Compound, Space group, System, Functional, Remark, Result
4H-silicon carbide, "P6_3mc, #186", "complex formed by a vanadium substitutional on Si and a Be substitutional on Si, 4H polytype, charge -2, spin 1/2, on the hexagonal site of Si and the quasi-cubic site of Si, about Cs symmetry, nucleus: Si with 4 C at 1.87 to 1.91 Å, 3.21 Å from the atom with the most spin, mean of 2 alike", PBEsol on HSE06 geometries, -, net spin on the atom (in its Voronoi cell) 0.013 electrons
bare Au(111), -, "ordered monolayer of the alkyne C14H26 (R-C≡CH → RCC* + ½ H2, R = dodecyl)", optB88-vdW on rev-vdW-DF2 geometries, this kind of calculation missed its lab check; without the herringbone reconstruction, "packing density with the lowest energy per molecule (out of 3.92, 4.58 and 5.49) 5.49 molecules/nm²"
ZnTe, F-43m, "N on Te's site, charge -1, Td symmetry, local vibrational mode: the highest of 2, 3-fold degenerate", DFT (r2SCAN), -, "harmonic wavenumber 509 cm-1; harmonic wavenumber (64-site cell, one k-point) 511 cm-1; harmonic wavenumber (¹⁵N in place of ¹⁴N at the defect's N) 493 cm-1"
amorphous In-Ga-O with In:Ga = 1:2, -, "O atom (bonded to 1 In and 2 Ga; 3.28 Å from the defect) at an O vacancy holding one H (charge +1; as H on metal; the missing O was bonded to 1 In and 3 Ga; nearest metals Ga at 1.9 Å, Ga at 1.9 Å, Ga at 2.2 Å, In at 2.3 Å and Ga at 3.4 Å)", HSE06 on r²SCAN geometries, such values missed their lab check; a learned potential made the glass, quadrupole coupling C_Q of ¹⁷O 5.45 MHz
hexagonal lanthana, -, "complex formed by a Si substitutional on La and a N substitutional on O, charge 0, at a 4-fold site of O, C1 but nearly Cs symmetry, local vibrational mode: the highest of 5, mainly a stretch of Si-N", PBEsol at r²SCAN's lattice, "its lab check passed, but had no case like this", harmonic wavenumber 845 cm-1
amorphous In-Zn oxide (In:Zn = 2:1), -, "H atom (neighbours Zn at 1.77 Å (which has 4 O), In at 2.02 Å (5 O), In at 2.14 Å (4 O); nearest O at 2.35 and 2.55 Å) at an O vacancy with one H 3.1 Å away (charge 0; as H on metal; the missing O was bonded to 3 In and 1 Zn; the metals nearest to the vacant site are In at 1.8 Å, In at 2.2 Å, In at 2.2 Å, In at 3.4 Å and In at 3.5 Å)", HSE06 on r²SCAN geometries, a learned potential made the glass; the structure isn't a minimum in HSE06; this form is never the stable one in HSE06, net s spin on the atom (in its PAW sphere) 0.028 electrons
"Mo(110) surface reaction step Al(CH3)3(s) + MoF5(s) → Al(CH3)3F(s) + MoF4(s), with (s) denoting an adsorbed surface species", -, -, RPBE//rev-vdW-DF2, this method puts whole depositions too far uphill, reaction energy (each species adsorbed separately) -0.47 eV
monoclinic (P21/c) ZrO2 with Tm on 6.25% of the cation sites and compensating vacancies on 1.56% of the O sites, -, "stress-free, one quasi-random Zr30Tm2O63 cell", DFT (r2SCAN), not checked against measurements, shortest edge of the pseudocubic cell 5.171 Å; middle edge of the pseudocubic cell 5.237 Å; longest edge of the pseudocubic cell 5.340 Å